Relaxed structures from a DFT study of Ge on Pd's site at the 1/2⟨110⟩ edge dislocation in Pd (Fm-3m)

They can include metastable forms and reference structures, such as a clean host or a free molecule. Learned potentials proposed many of the starting structures, and made any amorphous part.

The defect in the dipole's cell (GePd743), relaxed in PBEsol with the first 502 atoms held:
744
Lattice="42.7653 0 0 0.0709 26.8455 2.3746 0 0 9.4982" pbc="T T T"
Pd 17.099 1.223 0.717
Pd 42.672 1.163 0.729
Pd 2.759 1.301 0.702
Pd 5.615 1.403 0.681
Pd 8.49 1.445 0.675
Pd 11.375 1.429 0.677
Pd 14.242 1.353 0.69
Pd 28.56 7.422 0.691
Pd 31.296 7.415 0.692
Pd 34.032 7.45 0.688
Pd 25.825 7.469 0.686
Pd 36.768 7.527 0.678
Pd 23.094 7.56 0.677
Pd 17.703 7.836 0.699
Pd 2.09 7.926 0.721
Pd 34.149 0.783 0.792
Pd 36.985 0.884 0.775
Pd 39.826 1.018 0.753
Pd 15.075 7.994 0.783
Pd 4.701 8.055 0.832
Pd 12.482 8.064 0.921
Pd 9.889 8.043 1.013
Pd 7.291 8.064 0.969
Pd 1.243 3.424 1.444
Pd 15.761 3.484 1.424
Pd 4.111 3.552 1.403
Pd 7.01 3.616 1.367
Pd 9.948 3.619 1.358
Pd 12.875 3.589 1.381
Pd 29.904 2.946 1.537
Pd 27.099 2.981 1.532
Pd 32.707 2.965 1.535
Pd 35.514 3.035 1.523
Pd 24.288 3.066 1.517
Pd 38.33 3.146 1.502
Pd 21.464 3.19 1.493
Pd 18.623 3.336 1.463
Pd 41.16 3.28 1.475
Pd 32.646 9.678 1.485
Pd 35.349 9.732 1.488
Pd 38.043 9.832 1.492
Pd 19.187 10.027 1.525
Pd 40.721 9.968 1.505
Pd 0.616 10.122 1.538
Pd 16.535 10.191 1.566
Pd 3.267 10.27 1.586
Pd 5.924 10.349 1.65
Pd 13.882 10.313 1.624
Pd 37.923 16.639 1.573
Pd 40.577 16.795 1.613
Pd 0.483 16.94 1.633
Pd 3.171 17.056 1.639
Pd 5.872 17.128 1.643
Pd 11.281 17.143 1.644
Pd 13.982 17.092 1.639
Pd 8.577 17.154 1.645
Pd 11.226 10.348 1.686
Pd 8.577 10.352 1.699
Pd 8.475 5.786 1.98
Pd 11.438 5.781 2
Pd 14.426 5.729 2.107
Pd 5.493 5.775 2.059
Pd 39.642 5.413 2.242
Pd 20.17 5.457 2.229
Pd 42.453 5.544 2.21
Pd 17.334 5.599 2.187
Pd 2.546 5.68 2.16
Pd 25.754 5.236 2.28
Pd 28.529 5.183 2.29
Pd 31.3 5.176 2.292
Pd 34.073 5.216 2.284
Pd 22.97 5.331 2.259
Pd 36.852 5.298 2.267
Pd 36.66 12.037 2.307
Pd 39.332 12.167 2.324
Pd 41.996 12.32 2.348
Pd 4.317 26.004 2.342
Pd 12.827 26.043 2.337
Pd 7.152 26.075 2.332
Pd 9.99 26.089 2.332
Pd 1.894 12.47 2.375
Pd 15.253 12.525 2.39
Pd 4.564 12.58 2.404
Pd 7.238 12.622 2.434
Pd 9.909 12.623 2.443
Pd 12.581 12.602 2.422
Pd 39.099 18.989 2.442
Pd 4.473 19.346 2.444
Pd 7.209 19.397 2.438
Pd 9.945 19.406 2.438
Pd 12.681 19.374 2.441
Pd 35.701 25.475 2.435
Pd 38.553 25.603 2.409
Pd 41.402 25.748 2.385
Pd 1.48 25.888 2.362
Pd 15.665 25.943 2.352
Pd 41.786 19.131 2.461
Pd 1.74 19.254 2.455
Pd 9.933 1.444 3.05
Pd 21.734 7.62 3.048
Pd 38.132 7.58 3.047
Pd 40.849 7.706 3.042
Pd 38.405 0.949 3.139
Pd 18.526 1.148 3.105
Pd 41.248 1.09 3.115
Pd 1.333 1.235 3.09
Pd 15.671 1.293 3.078
Pd 4.186 1.359 3.065
Pd 7.05 1.432 3.051
Pd 12.811 1.399 3.056
Pd 27.192 7.44 3.064
Pd 29.928 7.414 3.066
Pd 32.664 7.428 3.065
Pd 24.458 7.51 3.056
Pd 35.4 7.484 3.058
Pd 0.767 7.849 3.065
Pd 19.036 7.759 3.056
Pd 16.382 7.917 3.107
Pd 3.401 8 3.143
Pd 37.971 14.367 3.131
Pd 32.732 0.751 3.17
Pd 35.567 0.828 3.159
Pd 13.777 8.047 3.224
Pd 40.634 14.519 3.158
Pd 0.533 14.671 3.181
Pd 3.207 14.797 3.197
Pd 13.942 14.833 3.203
Pd 5.89 14.87 3.212
Pd 8.575 14.893 3.223
Pd 11.259 14.882 3.219
Pd 3.027 21.535 3.233
Pd 5.805 21.612 3.218
Pd 8.577 21.646 3.212
Pd 11.348 21.633 3.215
Pd 14.124 21.575 3.226
Pd 5.997 8.076 3.279
Pd 37.345 21.156 3.336
Pd 40.196 21.293 3.289
Pd 0.238 21.423 3.258
Pd 8.589 8.047 3.383
Pd 11.187 8.053 3.356
Pd 8.476 3.621 3.733
Pd 11.417 3.611 3.74
Pd 17.194 3.412 3.819
Pd 42.581 3.352 3.835
Pd 2.674 3.493 3.799
Pd 14.322 3.546 3.776
Pd 5.555 3.595 3.758
Pd 31.305 2.949 3.912
Pd 25.695 3.018 3.901
Pd 28.502 2.957 3.91
Pd 34.11 2.994 3.905
Pd 22.878 3.124 3.88
Pd 36.921 3.086 3.888
Pd 39.743 3.211 3.863
Pd 20.046 3.261 3.853
Pd 33.998 9.699 3.861
Pd 36.698 9.776 3.864
Pd 39.384 9.897 3.871
Pd 42.053 10.044 3.894
Pd 17.86 10.109 3.918
Pd 1.941 10.2 3.935
Pd 4.595 10.321 3.991
Pd 12.553 10.34 4.032
Pd 15.209 10.262 3.968
Pd 39.249 16.718 3.97
Pd 41.91 16.87 4
Pd 1.825 17.003 4.012
Pd 4.52 17.098 4.015
Pd 7.224 17.146 4.019
Pd 12.632 17.124 4.016
Pd 9.929 17.153 4.02
Pd 41.49 23.557 4.024
Pd 1.553 23.69 3.998
Pd 15.594 23.741 3.99
Pd 4.367 23.796 3.978
Pd 12.782 23.831 3.973
Pd 7.174 23.86 3.968
Pd 9.977 23.872 3.967
Pd 9.901 10.349 4.076
Pd 7.252 10.355 4.055
Pd 38.644 23.414 4.054
Pd 6.989 5.788 4.382
Pd 9.954 5.783 4.352
Pd 12.933 5.767 4.423
Pd 4.006 5.738 4.491
Pd 15.892 5.67 4.529
Pd 24.363 5.279 4.645
Pd 21.572 5.391 4.62
Pd 38.245 5.352 4.63
Pd 18.758 5.527 4.585
Pd 41.043 5.477 4.601
Pd 1.108 5.613 4.563
Pd 27.142 5.204 4.661
Pd 29.914 5.174 4.666
Pd 32.686 5.19 4.664
Pd 35.461 5.252 4.652
Pd 35.319 11.989 4.675
Pd 37.998 12.097 4.69
Pd 40.665 12.242 4.71
Pd 0.562 12.397 4.736
Pd 42.824 25.82 4.747
Pd 17.086 25.878 4.738
Pd 2.899 25.951 4.726
Pd 5.735 26.046 4.71
Pd 14.246 25.999 4.718
Pd 8.571 26.089 4.706
Pd 11.409 26.073 4.708
Pd 3.228 12.533 4.763
Pd 16.587 12.46 4.75
Pd 5.901 12.609 4.794
Pd 8.574 12.625 4.817
Pd 11.244 12.617 4.81
Pd 13.917 12.572 4.78
Pd 37.772 18.913 4.79
Pd 40.437 19.062 4.831
Pd 0.378 19.195 4.834
Pd 3.105 19.305 4.824
Pd 14.048 19.342 4.819
Pd 5.841 19.377 4.815
Pd 8.577 19.406 4.812
Pd 11.313 19.395 4.813
Pd 37.128 25.535 4.797
Pd 39.978 25.675 4.771
Pd 5.615 1.403 5.43
Pd 8.49 1.445 5.424
Pd 11.375 1.429 5.426
Pd 14.242 1.353 5.44
Pd 28.56 7.422 5.44
Pd 31.296 7.415 5.441
Pd 34.032 7.45 5.437
Pd 25.825 7.469 5.435
Pd 36.768 7.527 5.427
Pd 23.094 7.56 5.426
Pd 39.493 7.641 5.417
Pd 20.381 7.686 5.423
Pd 17.703 7.836 5.448
Pd 42.196 7.776 5.423
Pd 34.149 0.783 5.541
Pd 36.985 0.884 5.524
Pd 39.826 1.018 5.502
Pd 17.099 1.223 5.466
Pd 42.672 1.163 5.478
Pd 2.759 1.301 5.452
Pd 2.09 7.926 5.47
Pd 15.075 7.994 5.532
Pd 36.638 14.301 5.492
Pd 39.303 14.441 5.519
Pd 41.965 14.597 5.545
Pd 4.701 8.055 5.581
Pd 1.869 14.739 5.564
Pd 4.548 14.841 5.579
Pd 15.282 14.788 5.569
Pd 7.233 14.886 5.593
Pd 9.917 14.891 5.597
Pd 12.601 14.864 5.586
Pd 41.603 21.359 5.647
Pd 1.634 21.482 5.619
Pd 4.417 21.579 5.599
Pd 7.191 21.635 5.588
Pd 9.963 21.645 5.587
Pd 12.735 21.609 5.594
Pd 7.291 8.064 5.718
Pd 12.482 8.064 5.67
Pd 38.778 21.224 5.683
Pd 9.889 8.043 5.763
Pd 7.01 3.616 6.116
Pd 9.948 3.619 6.107
Pd 12.875 3.589 6.13
Pd 21.464 3.19 6.242
Pd 18.623 3.336 6.212
Pd 41.16 3.28 6.225
Pd 1.243 3.424 6.193
Pd 15.761 3.484 6.173
Pd 4.111 3.552 6.153
Pd 32.646 9.678 6.234
Pd 35.349 9.732 6.237
Pd 38.043 9.832 6.241
Pd 29.904 2.946 6.286
Pd 27.099 2.981 6.281
Pd 32.707 2.965 6.284
Pd 35.514 3.035 6.272
Pd 24.288 3.066 6.266
Pd 38.33 3.146 6.251
Pd 19.187 10.027 6.274
Pd 40.721 9.968 6.254
Pd 0.616 10.122 6.287
Pd 16.535 10.191 6.316
Pd 3.267 10.27 6.336
Pd 37.923 16.639 6.322
Pd 5.771 23.834 6.346
Pd 8.575 23.873 6.341
Pd 11.379 23.858 6.343
Pd 5.924 10.349 6.399
Pd 11.226 10.348 6.435
Pd 13.882 10.313 6.373
Pd 8.577 10.352 6.448
Pd 40.577 16.795 6.362
Pd 0.483 16.94 6.382
Pd 3.171 17.056 6.388
Pd 5.872 17.128 6.392
Pd 11.281 17.143 6.393
Pd 13.982 17.092 6.388
Pd 8.577 17.154 6.395
Pd 37.213 23.344 6.448
Pd 40.069 23.486 6.413
Pd 0.141 23.626 6.385
Pd 2.961 23.748 6.362
Pd 14.187 23.792 6.355
Pd 8.475 5.786 6.729
Pd 11.438 5.781 6.749
Pd 5.493 5.775 6.808
Pd 17.334 5.599 6.937
Pd 2.546 5.68 6.909
Pd 14.426 5.729 6.856
Pd 25.754 5.236 7.029
Pd 28.529 5.183 7.039
Pd 31.3 5.176 7.041
Pd 34.073 5.216 7.034
Pd 22.97 5.331 7.008
Pd 36.852 5.298 7.016
Pd 39.642 5.413 6.991
Pd 20.17 5.457 6.978
Pd 42.453 5.544 6.959
Pd 36.66 12.037 7.057
Pd 39.332 12.167 7.073
Pd 41.996 12.32 7.097
Pd 1.894 12.47 7.124
Pd 15.253 12.525 7.139
Pd 41.402 25.748 7.134
Pd 1.48 25.888 7.111
Pd 15.665 25.943 7.102
Pd 4.317 26.004 7.091
Pd 12.827 26.043 7.086
Pd 7.152 26.075 7.082
Pd 9.99 26.089 7.081
Pd 4.564 12.58 7.153
Pd 7.238 12.622 7.183
Pd 9.909 12.623 7.192
Pd 12.581 12.602 7.171
Pd 39.099 18.989 7.191
Pd 41.786 19.131 7.21
Pd 1.74 19.254 7.204
Pd 4.473 19.346 7.193
Pd 7.209 19.397 7.187
Pd 9.945 19.406 7.187
Pd 12.681 19.374 7.19
Pd 35.701 25.475 7.185
Pd 38.553 25.603 7.159
Pd 1.333 1.235 7.839
Pd 15.671 1.293 7.827
Pd 4.186 1.359 7.814
Pd 7.05 1.432 7.799
Pd 9.933 1.444 7.799
Pd 12.811 1.399 7.805
Pd 27.192 7.44 7.813
Pd 29.928 7.414 7.815
Pd 32.664 7.428 7.814
Pd 24.458 7.51 7.805
Pd 35.4 7.484 7.807
Pd 21.734 7.62 7.797
Pd 38.132 7.58 7.796
Pd 40.849 7.706 7.791
Pd 0.767 7.849 7.814
Pd 19.036 7.759 7.804
Pd 32.732 0.751 7.919
Pd 35.567 0.828 7.908
Pd 38.405 0.949 7.887
Pd 18.526 1.148 7.854
Pd 41.248 1.09 7.864
Pd 16.382 7.917 7.856
Pd 3.401 8 7.892
Pd 37.971 14.367 7.88
Pd 40.634 14.519 7.907
Pd 0.533 14.671 7.93
Pd 3.207 14.797 7.946
Pd 13.777 8.047 7.973
Pd 5.997 8.076 8.028
Pd 13.942 14.833 7.953
Pd 5.89 14.87 7.961
Pd 8.575 14.893 7.972
Pd 11.259 14.883 7.968
Pd 40.196 21.293 8.038
Pd 0.238 21.423 8.007
Pd 3.027 21.535 7.982
Pd 5.805 21.612 7.967
Pd 8.577 21.646 7.961
Pd 11.348 21.633 7.964
Pd 14.124 21.575 7.975
Pd 8.589 8.047 8.132
Pd 11.187 8.053 8.105
Pd 37.345 21.156 8.085
Pd 2.674 3.493 8.548
Pd 14.322 3.546 8.525
Pd 5.555 3.595 8.507
Pd 8.476 3.621 8.482
Pd 11.417 3.611 8.489
Pd 22.878 3.124 8.629
Pd 36.921 3.086 8.637
Pd 39.743 3.211 8.612
Pd 20.046 3.261 8.602
Pd 17.194 3.412 8.568
Pd 42.581 3.352 8.584
Pd 33.998 9.699 8.61
Pd 36.698 9.776 8.613
Pd 39.384 9.897 8.62
Pd 42.053 10.044 8.642
Pd 31.305 2.949 8.66
Pd 25.695 3.018 8.65
Pd 28.502 2.957 8.659
Pd 34.11 2.994 8.654
Pd 17.86 10.109 8.667
Pd 1.941 10.2 8.684
Pd 4.595 10.321 8.74
Pd 15.209 10.262 8.717
Pd 39.249 16.718 8.719
Pd 41.91 16.87 8.749
Pd 1.553 23.69 8.748
Pd 15.594 23.741 8.739
Pd 4.367 23.796 8.727
Pd 12.782 23.831 8.722
Pd 7.174 23.86 8.717
Pd 9.977 23.872 8.716
Pd 9.901 10.349 8.825
Pd 12.553 10.34 8.781
Pd 7.252 10.355 8.804
Pd 1.825 17.003 8.761
Pd 4.52 17.098 8.764
Pd 7.224 17.146 8.768
Pd 12.632 17.124 8.765
Pd 9.929 17.153 8.769
Pd 38.644 23.414 8.804
Pd 41.49 23.557 8.773
Pd 6.989 5.788 9.131
Pd 9.954 5.783 9.101
Pd 4.006 5.738 9.24
Pd 12.933 5.767 9.172
Pd 18.758 5.527 9.334
Pd 1.108 5.613 9.312
Pd 15.892 5.67 9.278
Pd 27.142 5.204 9.41
Pd 29.914 5.174 9.415
Pd 32.686 5.19 9.413
Pd 24.363 5.279 9.394
Pd 35.461 5.252 9.401
Pd 21.572 5.391 9.368
Pd 38.245 5.352 9.379
Pd 41.043 5.477 9.35
Pd 35.319 11.989 9.424
Pd 37.998 12.097 9.438
Pd 40.665 12.242 9.459
Pd 0.562 12.397 9.485
Pd 3.228 12.533 9.512
Pd 16.587 12.46 9.499
Pd 5.901 12.609 9.543
Pd 13.917 12.572 9.529
Pd 37.772 18.913 9.539
Pd 37.128 25.535 9.546
Pd 39.978 25.675 9.52
Pd 42.824 25.82 9.496
Pd 17.086 25.878 9.487
Pd 2.899 25.951 9.474
Pd 5.735 26.046 9.459
Pd 14.246 25.999 9.467
Pd 8.571 26.089 9.455
Pd 11.409 26.073 9.457
Pd 8.574 12.625 9.566
Pd 11.244 12.617 9.559
Pd 40.437 19.062 9.58
Pd 0.378 19.195 9.583
Pd 3.105 19.305 9.573
Pd 14.048 19.342 9.568
Pd 5.841 19.377 9.564
Pd 8.577 19.406 9.561
Pd 11.313 19.395 9.562
Pd 39.493 7.641 10.166
Pd 20.381 7.686 10.172
Pd 42.196 7.776 10.172
Pd 36.638 14.301 10.241
Pd 39.303 14.441 10.268
Pd 41.965 14.597 10.294
Pd 1.869 14.739 10.313
Pd 4.548 14.841 10.328
Pd 15.282 14.788 10.318
Pd 7.233 14.886 10.342
Pd 9.917 14.891 10.346
Pd 12.601 14.864 10.335
Pd 4.417 21.579 10.348
Pd 7.191 21.635 10.337
Pd 9.963 21.645 10.336
Pd 12.735 21.609 10.343
Pd 38.778 21.224 10.432
Pd 41.603 21.359 10.396
Pd 1.634 21.482 10.368
Pd 0.141 23.626 11.134
Pd 2.961 23.748 11.111
Pd 5.771 23.834 11.095
Pd 14.187 23.792 11.104
Pd 8.575 23.873 11.09
Pd 11.379 23.858 11.092
Pd 37.213 23.344 11.197
Pd 40.069 23.486 11.162
Pd 19.953 1.073 0.743
Pd 28.473 0.739 0.792
Pd 31.312 0.733 0.794
Pd 25.641 0.804 0.784
Pd 22.803 0.923 0.765
Pd 27.237 9.694 1.489
Pd 29.941 9.667 1.484
Pd 24.539 9.761 1.495
Pd 21.853 9.876 1.503
Pd 27.296 16.51 1.46
Pd 35.267 16.511 1.517
Pd 24.659 16.557 1.54
Pd 22.012 16.704 1.597
Pd 19.352 16.858 1.625
Pd 16.675 16.993 1.636
Pd 28.585 18.803 2.088
Pd 31.239 18.769 2.112
Ge 26.079 18.742 2.237
Pd 33.849 18.747 2.237
Pd 28.608 11.941 2.284
Pd 31.292 11.931 2.28
Pd 25.925 11.985 2.302
Pd 33.977 11.957 2.292
Pd 23.246 12.076 2.319
Pd 20.578 12.222 2.337
Pd 17.918 12.385 2.362
Pd 36.454 18.838 2.372
Pd 23.575 18.904 2.415
Pd 15.414 19.298 2.45
Pd 27.077 25.398 2.439
Pd 29.954 25.373 2.442
Pd 32.838 25.395 2.447
Pd 24.224 25.5 2.42
Pd 21.361 25.656 2.398
Pd 18.509 25.806 2.375
Pd 20.858 19.045 2.452
Pd 18.14 19.184 2.461
Pd 24.223 0.859 3.15
Pd 21.38 0.995 3.127
Pd 27.284 14.226 3.077
Pd 29.956 14.202 3.055
Pd 32.627 14.202 3.069
Pd 24.61 14.283 3.116
Pd 35.302 14.251 3.101
Pd 21.943 14.415 3.143
Pd 29.893 0.73 3.168
Pd 27.056 0.765 3.164
Pd 19.284 14.58 3.169
Pd 16.619 14.728 3.188
Pd 16.909 21.474 3.249
Pd 22.549 21.2 3.318
Pd 19.712 21.343 3.277
Pd 25.504 20.969 3.382
Pd 34.42 21.052 3.419
Pd 31.441 21.036 3.5
Pd 28.511 21.063 3.511
Pd 28.637 16.482 3.805
Pd 31.283 16.471 3.799
Pd 25.887 9.72 3.865
Pd 28.589 9.676 3.859
Pd 31.293 9.669 3.858
Pd 23.193 9.811 3.872
Pd 20.517 9.948 3.886
Pd 25.976 16.509 3.866
Pd 33.939 16.477 3.857
Pd 23.315 16.598 3.944
Pd 36.597 16.567 3.921
Pd 20.671 16.774 3.985
Pd 18.011 16.927 4.007
Pd 15.329 17.048 4.012
Pd 21.266 23.465 4.04
Pd 18.42 23.613 4.014
Pd 27.008 23.202 4.109
Pd 29.965 23.213 4.135
Pd 32.892 23.209 4.125
Pd 24.143 23.289 4.059
Pd 35.78 23.282 4.093
Pd 29.938 18.787 4.448
Pd 27.311 18.789 4.465
Pd 32.549 18.752 4.534
Pd 29.95 11.931 4.654
Pd 32.635 11.938 4.659
Pd 24.584 12.016 4.685
Pd 27.266 11.954 4.665
Pd 21.91 12.141 4.702
Pd 19.248 12.304 4.725
Pd 35.148 18.776 4.683
Pd 24.746 18.768 4.758
Pd 22.152 18.961 4.808
Pd 19.487 19.116 4.834
Pd 16.777 19.246 4.831
Pd 25.645 25.443 4.805
Pd 28.51 25.382 4.816
Pd 31.402 25.381 4.822
Pd 34.274 25.428 4.818
Pd 22.796 25.573 4.779
Pd 19.937 25.729 4.76
Pd 28.621 14.205 5.437
Pd 31.292 14.196 5.433
Pd 28.474 0.739 5.542
Pd 31.312 0.733 5.544
Pd 25.64 0.807 5.534
Pd 22.802 0.926 5.514
Pd 19.954 1.071 5.49
Pd 25.947 14.234 5.471
Pd 33.966 14.217 5.459
Pd 23.275 14.332 5.507
Pd 20.616 14.499 5.533
Pd 17.954 14.659 5.555
Pd 18.306 21.413 5.636
Pd 15.514 21.529 5.611
Pd 24.002 21.12 5.718
Pd 35.895 21.093 5.745
Pd 21.122 21.274 5.669
Pd 26.994 21.045 5.847
Pd 32.928 21.031 5.844
Pd 29.972 21.042 5.887
Pd 27.237 9.69 6.236
Pd 29.941 9.666 6.232
Pd 24.538 9.757 6.243
Pd 27.31 16.485 6.195
Pd 29.965 16.473 6.164
Pd 32.613 16.465 6.198
Pd 21.853 9.875 6.252
Pd 24.648 16.524 6.289
Pd 35.27 16.51 6.266
Pd 22.004 16.693 6.344
Pd 19.35 16.857 6.375
Pd 16.675 16.994 6.386
Pd 22.702 23.385 6.421
Pd 19.841 23.541 6.4
Pd 17.005 23.681 6.375
Pd 28.485 23.205 6.499
Pd 31.434 23.203 6.509
Pd 34.34 23.234 6.486
Pd 25.568 23.254 6.466
Pd 28.664 18.78 6.819
Pd 31.263 18.768 6.854
Pd 28.608 11.933 7.032
Pd 31.293 11.928 7.029
Pd 33.978 11.957 7.042
Pd 33.855 18.745 6.985
Pd 26.077 18.76 6.995
Pd 25.923 11.973 7.051
Pd 23.245 12.072 7.07
Pd 20.579 12.223 7.087
Pd 17.919 12.386 7.112
Pd 36.456 18.837 7.12
Pd 21.367 25.652 7.143
Pd 18.511 25.805 7.123
Pd 23.48 18.882 7.173
Pd 20.835 19.047 7.21
Pd 18.139 19.187 7.213
Pd 15.415 19.299 7.2
Pd 27.077 25.406 7.189
Pd 29.957 25.374 7.192
Pd 32.842 25.396 7.198
Pd 24.219 25.509 7.17
Pd 27.284 14.208 7.824
Pd 29.957 14.192 7.804
Pd 32.628 14.2 7.819
Pd 29.892 0.728 7.916
Pd 27.058 0.764 7.914
Pd 24.224 0.86 7.9
Pd 21.378 0.998 7.878
Pd 24.61 14.276 7.868
Pd 35.302 14.25 7.851
Pd 21.947 14.42 7.896
Pd 19.288 14.584 7.92
Pd 16.621 14.73 7.937
Pd 19.708 21.349 8.027
Pd 16.908 21.475 7.998
Pd 25.455 21.075 8.133
Pd 22.54 21.208 8.061
Pd 28.477 21.032 8.246
Pd 34.417 21.05 8.17
Pd 31.441 21.031 8.251
Pd 28.642 16.459 8.541
Pd 31.286 16.466 8.55
Pd 25.887 9.719 8.616
Pd 28.589 9.673 8.609
Pd 31.293 9.667 8.607
Pd 23.193 9.811 8.622
Pd 20.517 9.949 8.635
Pd 25.983 16.491 8.609
Pd 33.94 16.476 8.607
Pd 23.337 16.62 8.698
Pd 36.597 16.566 8.671
Pd 20.688 16.782 8.74
Pd 18.019 16.931 8.757
Pd 15.331 17.049 8.761
Pd 24.126 23.324 8.82
Pd 35.779 23.281 8.842
Pd 21.264 23.47 8.787
Pd 18.419 23.615 8.762
Pd 27.014 23.204 8.863
Pd 29.955 23.199 8.878
Pd 32.889 23.208 8.876
Pd 27.401 18.733 9.235
Pd 29.974 18.776 9.209
Pd 32.564 18.749 9.292
Pd 29.95 11.927 9.403
Pd 32.634 11.938 9.409
Pd 24.584 12.02 9.437
Pd 27.266 11.952 9.416
Pd 35.154 18.776 9.435
Pd 21.91 12.144 9.452
Pd 19.248 12.305 9.474
Pd 24.847 18.831 9.515
Pd 22.79 25.583 9.533
Pd 19.936 25.731 9.508
Pd 22.195 18.975 9.574
Pd 19.501 19.121 9.591
Pd 16.781 19.246 9.581
Pd 25.65 25.445 9.558
Pd 28.512 25.376 9.565
Pd 31.399 25.378 9.57
Pd 34.273 25.428 9.568
Pd 25.948 14.248 10.222
Pd 28.619 14.206 10.186
Pd 31.288 14.197 10.183
Pd 33.963 14.218 10.209
Pd 23.276 14.345 10.256
Pd 20.617 14.503 10.282
Pd 17.954 14.66 10.303
Pd 21.12 21.28 10.419
Pd 18.306 21.414 10.387
Pd 15.514 21.529 10.36
Pd 35.895 21.095 10.494
Pd 23.97 21.161 10.457
Pd 26.958 20.976 10.58
Pd 29.959 21.037 10.627
Pd 32.922 21.033 10.596
Pd 29.948 16.482 10.916
Pd 32.605 16.468 10.949
Pd 17.004 23.681 11.125
Pd 25.579 23.228 11.218
Pd 28.472 23.19 11.245
Pd 34.338 23.234 11.235
Pd 22.687 23.398 11.181
Pd 19.836 23.544 11.151
Pd 31.423 23.201 11.255
